Relaxed structures from a DFT study of interstitial B in MgZnO2 (Pmc21)

They can include metastable forms and reference structures, such as a clean host or a free molecule. Learned potentials proposed many of the starting structures, and made any amorphous part.

A periodic cell (BMg40O80Zn40, charge +1), relaxed in r2SCAN:
161
Lattice="13.0582 0 0 6.5291 5.614 -10.3053 6.5291 11.228 5.1527" pbc="T T T"
Mg 16.258 4.676 -7.765
Mg 9.794 4.649 -7.724
Mg 6.571 4.668 -7.691
Zn 8.194 7.492 -7.74
Zn 11.421 7.504 -7.729
Zn 14.631 7.53 -7.664
Zn 18.019 7.506 -7.669
Mg 9.807 10.285 -7.744
Mg 13.064 10.297 -7.734
Mg 16.336 10.275 -7.73
Mg 19.608 10.271 -7.727
Mg 12.998 4.671 -7.644
O 16.315 6.542 -7.21
O 21.246 9.37 -7.151
O 6.573 6.526 -7.123
O 9.811 6.52 -7.128
O 13.036 6.545 -7.077
O 11.44 9.388 -7.139
O 14.694 9.41 -7.116
O 17.968 9.386 -7.132
O 16.316 12.145 -7.125
O 19.587 12.133 -7.114
O 13.029 12.192 -7.125
O 22.87 12.179 -7.139
Zn 4.879 3.734 -5.221
Zn 14.683 3.738 -5.167
Zn 8.183 3.752 -5.156
Mg 6.566 6.568 -5.16
Mg 9.829 6.56 -5.158
Mg 16.325 6.572 -5.211
Zn 8.206 9.348 -5.161
Zn 11.462 9.359 -5.151
Mg 13.068 12.179 -5.153
Mg 16.327 12.175 -5.157
Mg 22.853 12.171 -5.168
Zn 14.688 14.944 -5.162
Zn 11.422 3.712 -5.107
Mg 13.066 6.58 -5.114
Zn 14.717 9.376 -5.136
Zn 17.98 9.362 -5.144
Mg 19.574 12.157 -5.147
Zn 17.906 14.958 -5.125
Zn 20.998 14.867 -4.964
Zn 24.481 14.961 -4.725
O 22.796 15.948 -4.722
O 6.51 4.678 -4.622
O 13.061 4.692 -4.559
O 16.323 4.697 -4.614
O 8.198 7.464 -4.591
O 11.441 7.485 -4.551
O 14.715 7.487 -4.57
O 17.965 7.454 -4.643
O 9.832 10.314 -4.563
O 19.628 10.292 -4.58
O 11.423 13.077 -4.556
O 9.803 4.693 -4.535
O 13.085 10.319 -4.523
O 16.351 10.312 -4.528
O 21.222 13.015 -4.504
O 14.697 13.075 -4.542
O 17.951 13.076 -4.532
O 13.053 15.925 -4.545
O 16.282 15.923 -4.544
O 19.491 15.959 -4.453
Zn 17.997 7.407 -2.659
Zn 4.89 1.86 -2.57
Zn 14.673 1.857 -2.59
Mg 6.528 4.624 -2.643
Mg 16.33 4.636 -2.625
Mg 9.811 4.651 -2.562
Mg 13.084 4.665 -2.579
Zn 8.224 7.454 -2.609
Zn 11.464 7.485 -2.568
Zn 14.735 7.496 -2.579
Mg 16.395 10.242 -2.567
Mg 9.855 10.257 -2.597
Mg 13.116 10.266 -2.55
Mg 19.68 10.259 -2.624
Zn 14.729 13.061 -2.551
Zn 8.144 1.897 -2.536
Zn 11.409 1.871 -2.52
Zn 11.438 13.023 -2.515
Zn 17.941 13.064 -2.537
Zn 21.219 13.052 -2.515
O 6.584 6.492 -2.06
O 18.062 9.299 -2.139
O 11.397 14.983 -2.127
O 4.9 3.746 -2.01
O 14.705 3.737 -2.007
O 8.156 3.784 -1.987
O 11.46 3.769 -1.984
O 9.846 6.521 -1.969
O 13.11 6.541 -1.974
O 16.35 6.51 -2.025
O 8.238 9.335 -2.037
O 11.481 9.364 -1.98
O 19.578 12.116 -1.973
O 14.703 14.951 -1.991
O 21.194 14.973 -2.03
O 14.76 9.376 -1.908
O 9.804 12.117 -1.944
O 13.082 12.136 -1.938
O 16.328 12.083 -1.872
O 17.923 14.94 -1.945
O 9.77 1.124 -1.724
Zn 18.125 9.271 -0.223
Mg 6.636 6.485 -0.094
Mg 16.365 6.559 -0.057
Zn 8.28 9.301 -0.055
Mg 3.263 0.951 -0.011
Mg 6.501 0.968 0.033
Mg 13.078 0.957 -0.014
Zn 8.172 3.747 -0.003
Zn 14.716 3.74 -0.009
Zn 4.904 3.754 -0.01
Zn 11.481 3.761 0.002
Mg 9.862 6.537 -0.003
Mg 13.111 6.572 0.002
Zn 11.44 9.342 0.007
Mg 9.788 12.157 0.032
Mg 13.057 12.189 0.039
Mg 19.589 12.155 -0.007
Zn 14.632 9.349 0.061
Mg 16.287 12.194 0.096
Mg 9.804 1.134 0.224
O 5.013 7.329 0.474
O 19.774 10.284 0.514
O 1.642 1.858 0.576
O 4.873 1.874 0.591
O 3.275 4.703 0.593
O 6.549 4.667 0.609
O 9.822 4.668 0.603
O 13.102 4.71 0.606
O 8.222 7.426 0.562
O 11.476 7.462 0.598
O 14.75 7.486 0.612
O 9.842 10.293 0.626
O 13.036 10.315 0.637
O 17.952 13.046 0.641
O 11.416 13.104 0.575
O 14.668 13.126 0.628
O 21.213 13.093 0.569
O 8.095 1.894 0.667
O 11.51 1.899 0.654
B 17.033 9.886 1.298
O 15.859 10.573 1.299
Zn 4.89 7.385 2.411
Zn 8.165 7.468 2.54
Mg 19.57 10.274 2.455
Zn 11.434 7.476 2.587
Zn 14.676 7.493 2.602
O 17.622 9.55 2.571
Mg 9.74 10.248 2.588
Mg 12.987 10.261 2.606
O 8.078 9.345 3.164
O 11.362 9.35 3.198
O 9.78 12.129 3.164
O 13.052 12.134 3.208
O 19.57 12.101 3.168
O 14.489 9.285 3.377
Mg 16.023 10.443 3.38

A periodic cell (BMg40O80Zn40, atomic moments summing to 0.7 μB), relaxed in r2SCAN with forces of up to 0.17 eV/Å left:
161
Lattice="13.0582 0 0 6.5291 5.614 -10.3053 6.5291 11.228 5.1527" pbc="T T T"
Zn 17.797 7.637 -7.857
Zn 8.326 7.657 -7.867
Mg 13.057 10.3 -7.754
Mg 6.535 4.325 -7.744
Mg 9.785 4.674 -7.716
Mg 13.059 4.668 -7.715
Mg 16.332 4.674 -7.716
Zn 11.454 7.505 -7.725
Zn 14.658 7.504 -7.724
Mg 19.585 10.286 -7.727
Mg 9.832 10.36 -7.711
Mg 16.285 10.351 -7.71
B 19.592 6.85 -7.279
O 13.055 6.54 -7.118
O 9.827 6.568 -7.144
O 16.281 6.564 -7.14
O 11.438 9.397 -7.148
O 14.675 9.395 -7.147
O 17.9 9.478 -7.127
O 21.275 9.489 -7.125
O 13.056 12.161 -7.132
O 16.302 12.208 -7.112
O 19.585 12.161 -7.115
O 22.871 12.215 -7.112
O 6.594 5.838 -6.475
Mg 9.766 6.591 -5.173
Mg 13.055 6.585 -5.156
Mg 16.344 6.59 -5.17
Mg 13.057 12.185 -5.157
Zn 14.696 14.988 -5.151
Zn 24.477 14.99 -5.153
Zn 4.921 3.731 -5.116
Zn 8.138 3.732 -5.122
Zn 11.414 3.76 -5.149
Zn 14.703 3.76 -5.149
Zn 17.96 9.346 -5.149
Zn 8.153 9.351 -5.145
Zn 11.418 9.366 -5.15
Zn 14.69 9.365 -5.15
Mg 16.323 12.195 -5.142
Mg 19.587 12.186 -5.145
Mg 22.852 12.199 -5.142
Zn 17.957 14.973 -5.132
Zn 21.219 14.974 -5.133
O 9.772 4.718 -4.563
O 13.058 4.713 -4.571
O 16.343 4.717 -4.56
Mg 6.534 6.43 -4.593
O 11.414 7.481 -4.571
O 14.697 7.48 -4.57
O 13.055 10.314 -4.55
O 11.435 13.104 -4.559
O 14.681 13.1 -4.563
O 17.956 13.091 -4.551
O 21.219 13.092 -4.551
O 8.17 7.493 -4.484
O 17.951 7.484 -4.492
O 9.793 10.322 -4.543
O 16.321 10.317 -4.544
O 19.584 10.314 -4.538
O 16.319 15.934 -4.544
O 19.588 15.928 -4.537
O 22.855 15.935 -4.544
O 13.058 15.953 -4.506
O 6.529 4.495 -4.275
Zn 4.894 1.863 -2.584
Zn 8.168 1.864 -2.586
Mg 9.786 4.672 -2.588
Mg 13.057 4.681 -2.606
Mg 16.327 4.671 -2.587
Zn 11.424 7.488 -2.584
Zn 14.682 7.488 -2.585
Mg 9.785 10.265 -2.572
Mg 13.056 10.256 -2.579
Mg 16.331 10.259 -2.573
Mg 19.586 10.291 -2.569
Zn 11.389 13.022 -2.567
Zn 14.732 13.011 -2.572
Zn 17.962 13.11 -2.558
Zn 21.217 13.11 -2.558
Zn 11.428 1.885 -2.546
Zn 14.689 1.884 -2.545
Zn 8.219 7.519 -2.499
Zn 17.897 7.515 -2.505
Mg 6.529 4.543 -2.354
O 11.428 3.79 -2.025
O 14.686 3.79 -2.025
O 6.529 6.513 -2.049
O 13.055 6.545 -1.976
O 8.15 9.388 -1.956
O 11.419 9.365 -1.986
O 14.694 9.366 -1.987
O 17.966 9.383 -1.957
O 9.762 12.118 -1.953
O 13.057 12.125 -1.974
O 16.36 12.112 -1.955
O 19.59 12.155 -1.954
O 11.371 14.887 -1.961
O 14.754 14.871 -1.965
O 17.953 14.993 -1.986
O 21.223 14.993 -1.986
O 4.834 3.717 -1.915
O 8.223 3.716 -1.915
O 9.814 6.529 -1.942
O 16.299 6.532 -1.946
Mg 3.299 0.949 -0.04
Mg 6.53 0.952 0
Mg 9.762 0.951 -0.039
Zn 11.417 3.822 -0.044
Zn 14.698 3.824 -0.044
Mg 6.53 6.589 -0.037
Mg 9.794 6.598 0.021
Mg 13.057 6.595 -0.001
Mg 16.321 6.598 0.018
Zn 8.149 9.396 0.032
Zn 11.429 9.364 0.005
Zn 14.692 9.365 0.005
Zn 17.968 9.394 0.033
Mg 9.782 12.181 0.019
Mg 13.06 12.174 0.004
Mg 16.337 12.181 0.017
Mg 19.588 12.217 0.019
Mg 13.058 1.022 0.056
Zn 4.86 3.737 0.058
Zn 8.202 3.736 0.057
O 1.708 1.933 0.459
O 11.353 1.933 0.465
O 4.908 1.855 0.598
O 8.151 1.855 0.6
O 3.264 4.74 0.633
O 6.53 4.714 0.563
O 9.795 4.74 0.634
O 13.058 4.725 0.601
O 8.145 7.496 0.576
O 11.428 7.488 0.604
O 14.688 7.488 0.602
O 17.971 7.494 0.575
O 9.797 10.306 0.613
O 13.06 10.305 0.612
O 16.323 10.306 0.613
O 19.587 10.348 0.634
O 11.421 13.06 0.591
O 14.698 13.06 0.59
O 17.953 13.11 0.606
O 21.224 13.11 0.607
Zn 4.914 7.522 2.572
Zn 8.143 7.517 2.573
Zn 11.432 7.5 2.594
Zn 14.679 7.501 2.592
Mg 9.798 10.266 2.578
Mg 13.058 10.281 2.585
Mg 16.318 10.267 2.578
Mg 19.587 10.319 2.604
O 8.15 9.39 3.171
O 11.429 9.379 3.183
O 14.687 9.379 3.183
O 17.965 9.393 3.171
O 9.796 12.132 3.153
O 16.323 12.132 3.154
O 13.061 12.153 3.185
O 19.587 12.172 3.224

A periodic cell (BMg40O80Zn40, charge +2, atomic moments summing to 0.6 μB), relaxed in r2SCAN with forces of up to 0.15 eV/Å left:
161
Lattice="13.0582 0 0 6.5291 5.614 -10.3053 6.5291 11.228 5.1527" pbc="T T T"
Mg 9.823 4.592 -7.801
Mg 6.548 4.651 -7.76
Zn 8.192 7.463 -7.779
Zn 11.476 7.452 -7.788
Mg 9.816 10.275 -7.776
Mg 19.594 10.259 -7.775
Mg 13.092 4.632 -7.744
Mg 16.339 4.657 -7.707
Zn 14.716 7.434 -7.738
Zn 17.985 7.447 -7.75
Mg 13.061 10.187 -7.671
Mg 16.332 10.113 -7.645
O 9.826 6.48 -7.246
O 11.405 9.318 -7.166
O 21.238 9.351 -7.213
O 6.575 6.52 -7.134
O 13.079 6.5 -7.141
O 16.36 6.529 -7.1
O 14.682 9.303 -7.079
O 18.008 9.32 -7.13
O 12.981 12.091 -7.117
O 19.627 12.121 -7.138
O 22.82 12.135 -7.142
Mg 9.949 6.457 -5.33
Zn 8.198 9.543 -5.297
Zn 8.159 3.722 -5.207
Zn 11.465 3.709 -5.206
Mg 13.12 6.545 -5.184
Mg 6.563 6.551 -5.186
Zn 11.466 9.349 -5.212
Zn 17.982 9.315 -5.159
Mg 16.353 12.162 -5.248
Mg 19.618 12.201 -5.173
Mg 22.869 12.234 -5.185
Zn 14.684 14.982 -5.154
Zn 21.252 14.985 -5.169
Zn 14.719 3.742 -5.141
Zn 4.934 3.761 -5.143
Mg 16.373 6.564 -5.13
Zn 14.704 9.329 -5.096
Mg 13.029 12.154 -5.126
Zn 18.005 14.975 -5.131
Zn 24.473 14.989 -5.113
O 8.324 7.451 -4.674
O 14.709 13.065 -4.673
O 9.817 4.66 -4.64
O 13.065 4.686 -4.572
O 11.465 7.459 -4.63
O 16.359 10.306 -4.599
O 19.605 10.318 -4.623
O 9.859 10.351 -4.637
O 17.963 13.068 -4.622
O 21.236 13.098 -4.564
O 13.071 15.948 -4.585
O 16.332 15.902 -4.621
O 19.621 15.923 -4.558
O 6.58 4.723 -4.524
O 16.352 4.693 -4.548
O 14.725 7.448 -4.548
O 18.032 7.454 -4.52
O 13.065 10.286 -4.534
O 11.433 13.103 -4.547
O 22.858 15.94 -4.526
B 8.715 7.72 -3.387
O 8.333 8.955 -2.824
Mg 9.733 4.735 -2.686
Zn 11.517 7.565 -2.673
Mg 19.631 10.2 -2.678
Mg 9.881 10.298 -2.679
Zn 4.918 1.89 -2.589
Zn 8.183 1.912 -2.591
Zn 11.405 1.936 -2.591
Zn 14.692 1.891 -2.583
Mg 13.037 4.663 -2.603
Mg 16.322 4.656 -2.578
O 9.442 6.836 -2.598
Zn 14.687 7.477 -2.571
Mg 13.091 10.281 -2.561
Mg 16.366 10.26 -2.606
Zn 18 13.035 -2.616
Zn 11.434 13.103 -2.554
Zn 14.719 13.072 -2.64
Zn 21.241 13.094 -2.575
Mg 6.537 4.694 -2.543
Zn 17.955 7.453 -2.53
O 4.907 3.772 -2
O 8.181 3.808 -1.983
O 14.671 3.78 -2.011
O 11.35 3.855 -2.021
O 13.002 6.543 -1.996
O 16.31 6.53 -1.974
O 11.433 9.37 -1.99
O 14.722 9.363 -2.015
O 18.016 9.353 -1.999
O 19.643 12.045 -2.003
O 9.797 12.097 -1.966
O 16.346 12.131 -2.014
O 13.082 12.152 -2.002
O 17.99 14.925 -2.048
O 11.453 14.984 -1.985
O 14.705 14.952 -2.049
O 21.244 14.959 -1.98
O 6.48 6.518 -1.759
Zn 7.887 7.744 -1.261
Mg 6.56 0.948 -0.024
Mg 3.269 0.961 0.003
Mg 9.809 0.957 -0.012
Mg 13.061 0.997 0.001
Zn 4.872 3.694 -0.022
Zn 8.168 3.723 -0.002
Zn 11.41 3.754 -0.035
Zn 14.683 3.761 -0.027
Mg 13.023 6.574 -0.024
Mg 16.266 6.578 -0.008
Zn 11.43 9.372 0.007
Zn 14.7 9.375 -0.02
Zn 17.958 9.364 0.001
Mg 9.815 12.201 0.012
Mg 13.078 12.199 -0.02
Mg 16.333 12.189 -0.032
Mg 19.59 12.19 -0.018
Mg 6.324 6.405 0.242
Zn 8.142 9.507 0.394
O 4.918 1.827 0.552
O 8.182 1.848 0.589
O 1.643 1.882 0.561
O 11.428 1.882 0.581
O 3.27 4.703 0.567
O 13.039 4.707 0.568
O 11.426 7.503 0.615
O 14.643 7.49 0.556
O 17.861 7.5 0.641
O 13.063 10.323 0.573
O 16.326 10.32 0.581
O 11.451 13.104 0.57
O 14.708 13.095 0.572
O 17.963 13.087 0.57
O 21.226 13.078 0.577
O 6.511 4.562 0.682
O 9.788 4.64 0.677
O 8.046 7.362 0.698
O 9.84 10.341 0.69
O 19.516 10.365 0.713
Mg 9.796 6.541 0.827
Zn 14.7 7.51 2.538
Zn 4.83 7.525 2.618
Zn 11.57 7.558 2.631
Mg 13.093 10.315 2.55
Mg 16.323 10.305 2.555
Mg 9.841 10.321 2.671
Mg 19.524 10.352 2.68
Zn 8.036 7.501 2.775
O 9.8 6.51 2.982
O 8.149 9.403 3.109
O 14.703 9.379 3.147
O 11.474 9.4 3.179
O 17.927 9.385 3.206
O 9.803 12.196 3.186
O 13.086 12.176 3.157
O 16.332 12.174 3.169
O 19.566 12.229 3.195

A periodic cell (BMg16O32Zn16, charge +3), relaxed in r2SCAN with forces of up to 0.17 eV/Å left:
65
Lattice="-6.5291 5.614 5.1527 -6.5291 5.614 -5.1527 -6.5291 -5.614 5.1527" pbc="T T T"
Mg -6.502 4.648 -2.553
Mg -9.766 4.664 -2.411
O -8.131 3.738 -1.994
O -4.869 3.708 -1.954
O -9.747 6.558 -1.92
Mg -6.717 1.105 -0.149
Mg -3.045 1.09 -0.131
Zn -4.866 3.973 -0.057
Mg -13.002 0.965 0.005
Mg -9.803 0.968 0.004
Zn -11.391 3.719 0.034
Zn -8.176 3.753 -0.004
Zn -11.389 9.403 0.021
Mg -13.025 6.555 0.064
Mg -9.766 6.568 0.057
O -4.886 1.393 0.645
O -11.402 1.856 0.602
O -8.22 1.901 0.637
O -6.516 4.631 0.618
O -13.016 4.691 0.591
O -9.773 4.702 0.587
O -11.398 7.519 0.567
O -13.031 10.331 0.634
O -6.104 -0.671 0.726
O -3.688 -0.672 0.734
B -4.895 0.007 0.77
Mg -13.025 4.647 2.546
Mg -9.766 4.652 2.542
Zn -11.399 7.464 2.543
Mg -9.766 -0.966 2.597
Zn -11.397 1.809 2.553
Zn -8.174 1.85 2.61
Zn -14.622 1.85 2.615
Mg -16.283 4.654 2.59
Mg -6.511 4.656 2.58
Zn -14.717 7.488 2.563
Mg -6.515 -0.95 2.745
Zn -4.872 1.88 2.827
O -11.393 3.738 3.143
O -13.05 6.532 3.114
O -9.752 6.532 3.127
O -8.145 -1.879 3.167
O -4.875 -1.878 3.198
O -13.012 0.894 3.221
O -9.782 0.893 3.221
O -6.524 0.944 3.24
O -14.635 3.76 3.202
O -8.156 3.761 3.194
O -4.87 3.768 3.174
O -16.293 6.514 3.194
Zn -11.379 3.397 4.99
Zn -14.894 3.622 5.088
Zn -7.851 3.599 5.066
Zn -8.084 -1.87 5.156
Mg -13.057 0.898 5.176
Mg -9.737 0.89 5.176
O -8.155 1.861 5.745
O -8.062 -3.726 5.792
O -9.745 -0.989 5.778
O -11.395 1.729 5.804
O -14.638 1.866 5.752
O -16.282 4.72 5.784
Zn -14.615 1.871 7.724
Zn -11.408 1.853 7.798
O -13.04 0.895 8.35

A periodic cell (BMg16O32Zn16, charge +3), relaxed in r2SCAN with forces of up to 0.29 eV/Å left:
65
Lattice="-6.5291 5.614 5.1527 -6.5291 5.614 -5.1527 -6.5291 -5.614 5.1527" pbc="T T T"
Mg -6.529 4.649 -2.588
O -4.94 3.719 -1.984
O -8.168 3.778 -1.998
O -9.742 6.498 -1.99
Mg -9.737 0.888 -0.153
Zn -11.439 3.933 -0.129
Mg -6.535 0.937 0.006
Zn -8.193 3.734 -0.028
Zn -4.917 3.67 -0.007
Mg -9.833 6.571 -0.022
Mg -3.284 0.942 0.059
Zn -11.439 9.338 0.066
O -11.443 1.852 0.177
O -8.214 1.828 0.592
O -4.921 1.819 0.641
O -13.072 4.686 0.596
O -9.806 4.692 0.597
O -11.448 7.453 0.601
O -13.077 10.344 0.589
O -6.554 4.584 0.652
Zn -11.426 2.236 1.99
Mg -6.583 -0.953 2.52
Mg -3.258 -0.965 2.516
Zn -7.965 1.977 2.492
Mg -9.882 -0.95 2.586
Zn -4.869 1.829 2.606
Zn -14.717 1.892 2.582
Mg -6.507 4.535 2.616
Mg -13.102 4.704 2.565
Mg -9.781 4.71 2.572
Zn -14.616 7.534 2.568
Zn -11.453 7.46 2.581
O -16.316 6.503 2.983
O -4.923 -1.828 3.06
O -11.44 3.76 3.076
O -8.217 -1.781 3.189
O -6.553 0.895 3.174
O -14.673 3.722 3.175
O -8.195 3.735 3.17
O -4.892 3.695 3.233
O -13.081 6.533 3.206
O -12.772 0.948 3.302
O -9.832 6.531 3.251
O -10.352 0.882 3.371
B -11.58 1.156 3.975
Mg -6.617 -4.722 4.967
Mg -6.532 0.953 5.144
Zn -11.457 3.828 5.067
Zn -8.162 -1.901 5.167
Zn -8.164 3.743 5.159
Zn -14.741 3.755 5.156
O -11.535 1.679 5.27
Mg -9.704 0.868 5.465
O -8.132 1.879 5.736
O -9.828 4.64 5.71
O -13.076 4.655 5.714
O -8.117 -3.797 5.765
O -9.812 -1.019 5.778
Mg -13.24 0.883 5.844
O -14.82 1.914 5.8
O -16.35 4.736 5.777
Mg -9.809 -1.063 7.733
Zn -14.899 1.993 7.775
O -13.105 0.915 8.052
Zn -11.418 1.896 8.096

A periodic cell (BMg40O80Zn40, charge +3), relaxed in r2SCAN with forces of up to 0.12 eV/Å left:
161
Lattice="13.0582 0 0 6.5291 5.614 -10.3053 6.5291 11.228 5.1527" pbc="T T T"
Zn 8.244 7.905 -8.158
Zn 11.714 7.649 -7.815
Mg 13.088 10.328 -7.772
Mg 6.542 4.641 -7.73
Mg 9.719 4.631 -7.733
Mg 13.043 4.648 -7.749
Mg 16.323 4.648 -7.747
Zn 14.737 7.48 -7.72
Zn 17.871 7.566 -7.721
Mg 16.326 10.295 -7.745
Mg 9.825 10.372 -7.725
Mg 19.565 10.357 -7.736
O 11.434 9.408 -7.165
O 14.691 9.37 -7.182
O 13.073 12.185 -7.199
O 16.307 12.172 -7.201
O 13.071 6.527 -7.118
O 16.368 6.526 -7.118
O 17.977 9.389 -7.136
O 21.23 9.456 -7.141
O 19.574 12.194 -7.13
O 22.865 12.208 -7.136
O 6.833 6.535 -6.908
O 9.257 6.474 -6.858
B 8.025 6.732 -6.258
Zn 4.881 3.712 -5.18
Zn 11.429 3.706 -5.182
Zn 14.689 3.752 -5.175
Mg 16.292 6.572 -5.152
Zn 11.461 9.394 -5.158
Zn 14.693 9.387 -5.176
Zn 8.148 9.494 -5.159
Mg 13.067 12.226 -5.209
Mg 16.306 12.232 -5.212
Mg 19.567 12.235 -5.156
Mg 22.862 12.235 -5.159
Zn 14.683 14.994 -5.21
Zn 17.934 14.996 -5.171
Zn 21.212 14.991 -5.163
Zn 24.491 14.992 -5.175
Zn 8.143 3.675 -5.133
Mg 13.089 6.57 -5.148
Zn 17.919 9.397 -5.138
O 8.084 7.288 -4.964
Mg 9.925 6.482 -4.815
O 13.038 4.701 -4.587
O 16.332 4.706 -4.578
O 11.481 7.519 -4.568
O 14.687 7.505 -4.578
O 9.796 10.31 -4.593
O 19.577 10.321 -4.571
O 13.068 10.353 -4.594
O 16.305 10.365 -4.589
O 11.444 13.114 -4.59
O 14.686 13.13 -4.603
O 17.929 13.12 -4.588
O 21.215 13.102 -4.587
O 19.569 15.929 -4.559
O 22.859 15.926 -4.557
O 6.515 4.593 -4.465
O 9.789 4.608 -4.499
O 17.843 7.545 -4.495
O 13.071 15.958 -4.537
O 16.295 15.963 -4.535
Mg 6.35 6.494 -4.428
Zn 14.694 1.853 -2.651
Zn 4.895 1.841 -2.632
Zn 8.178 1.813 -2.571
Zn 11.431 1.847 -2.621
Mg 13.044 4.648 -2.628
Mg 16.32 4.647 -2.624
Zn 11.511 7.527 -2.553
Zn 14.675 7.497 -2.584
Mg 9.81 10.312 -2.608
Mg 13.068 10.301 -2.612
Mg 16.294 10.326 -2.61
Mg 19.559 10.323 -2.592
Zn 11.442 13.122 -2.603
Zn 14.674 13.094 -2.618
Zn 17.926 13.134 -2.603
Zn 21.212 13.128 -2.601
Mg 6.525 4.488 -2.5
Mg 9.803 4.545 -2.535
Zn 17.77 7.581 -2.487
O 6.497 6.507 -2.216
Zn 8.181 7.499 -2.191
O 14.682 3.747 -2.085
O 9.814 6.5 -2.11
O 8.153 9.386 -2.079
O 4.844 3.708 -1.967
O 11.458 3.716 -1.97
O 13.066 6.506 -1.979
O 11.428 9.389 -2.029
O 14.689 9.374 -2.015
O 17.932 9.427 -1.997
O 9.794 12.173 -2.028
O 13.053 12.155 -1.994
O 16.309 12.179 -1.991
O 19.568 12.187 -2.018
O 11.437 15.013 -2
O 14.659 14.956 -1.958
O 17.909 15.039 -2.004
O 21.211 15.007 -2.005
O 8.177 3.693 -1.933
O 16.273 6.493 -1.948
Zn 14.674 3.841 -0.157
Mg 3.296 0.92 -0.118
Mg 13.046 0.928 -0.1
Mg 6.471 6.538 -0.087
Mg 9.79 12.191 -0.056
Mg 6.54 0.939 -0.024
Mg 9.815 0.948 0.008
Zn 4.846 3.74 -0.005
Zn 8.175 3.713 0.041
Zn 11.459 3.719 -0.001
Mg 9.84 6.527 -0.044
Mg 13.067 6.578 -0.007
Mg 16.286 6.57 0.019
Zn 8.158 9.398 -0.023
Zn 11.439 9.372 -0.031
Zn 14.688 9.373 -0.02
Zn 17.929 9.387 0.001
Mg 13.058 12.17 -0.026
Mg 16.315 12.175 -0.024
Mg 19.585 12.196 -0.046
O 1.649 1.869 0.378
O 8.149 7.445 0.379
O 6.507 4.687 0.544
O 11.422 7.477 0.537
O 17.948 7.472 0.519
O 9.789 10.306 0.53
O 19.588 10.311 0.54
O 21.219 13.093 0.526
O 4.87 1.838 0.612
O 8.166 1.835 0.613
O 11.482 1.837 0.649
O 3.23 4.682 0.62
O 9.82 4.676 0.58
O 13.076 4.691 0.607
O 14.678 7.489 0.59
O 13.052 10.304 0.586
O 16.313 10.313 0.603
O 14.687 13.045 0.606
O 11.42 13.07 0.55
O 17.953 13.071 0.557
Zn 4.905 7.526 2.534
Zn 8.164 7.499 2.465
Zn 11.423 7.521 2.539
Mg 6.531 10.274 2.512
Mg 9.791 10.265 2.501
Zn 14.684 7.532 2.579
Mg 13.05 10.281 2.557
Mg 16.323 10.286 2.575
O 8.161 9.361 3.094
O 11.408 9.388 3.143
O 17.969 9.388 3.137
O 9.791 12.127 3.099
O 19.594 12.134 3.111
O 14.685 9.401 3.16
O 16.351 12.149 3.201
O 13.044 12.151 3.175

A periodic cell (BMg16O32Zn16, charge +3), relaxed in r2SCAN with forces of up to 0.32 eV/Å left:
65
Lattice="-6.5291 5.614 5.1527 -6.5291 5.614 -5.1527 -6.5291 -5.614 5.1527" pbc="T T T"
Mg -9.81 4.682 -2.558
Mg -6.545 4.652 -2.526
O -4.856 3.782 -1.952
O -9.801 6.585 -2.032
O -8.192 3.796 -1.946
Zn -11.298 3.657 -0.062
Mg -9.858 6.569 -0.075
Mg -13.034 0.854 0.011
Mg -3.298 0.937 -0.022
Mg -9.799 1.052 0.034
Mg -6.559 1.138 0.007
Zn -4.912 3.733 0.008
Zn -8.162 3.789 0.016
Zn -11.563 9.259 0.025
O -11.48 1.881 0.592
O -4.877 1.901 0.599
O -13.641 4.672 0.601
O -9.844 4.72 0.576
O -6.491 4.72 0.59
O -11.487 7.4 0.587
O -8.193 1.928 0.654
O -13.08 10.273 0.67
Mg -6.458 -0.847 2.332
Mg -9.87 -0.901 2.445
Zn -14.7 1.787 2.475
Mg -9.828 4.664 2.547
Zn -11.432 1.868 2.576
Zn -8.194 1.904 2.635
Zn -4.933 1.886 2.58
O -14.714 3.932 2.641
Mg -6.585 4.661 2.559
Zn -11.452 7.506 2.562
Zn -14.727 7.556 2.557
O -8.139 -1.857 2.694
Mg -16.515 4.768 2.971
O -13.084 0.953 3.127
O -4.99 -1.809 3.165
O -9.817 0.888 3.19
O -6.556 0.9 3.151
O -11.399 3.722 3.179
O -5.014 3.731 3.205
O -8.208 3.788 3.172
O -9.834 6.538 3.161
O -13.097 6.638 3.201
O -16.364 6.661 3.235
Mg -13.007 4.723 3.257
Zn -7.847 -2.32 4.471
Mg -13.055 0.952 5.085
Mg -6.617 0.954 5.126
Mg -9.789 0.963 5.161
Zn -11.277 3.655 5.156
Zn -8.179 3.767 5.156
O -13.071 4.73 5.432
O -8.151 -3.763 5.63
O -14.72 1.817 5.617
Zn -14.74 3.71 5.551
O -16.384 4.709 5.556
O -8.198 1.894 5.736
O -11.442 1.823 5.75
O -9.807 4.715 5.792
O -9.55 -0.877 6.011
B -8.27 -1.176 6.488
Zn -14.741 1.651 7.569
Zn -11.479 1.893 7.725
O -13.099 0.937 8.339
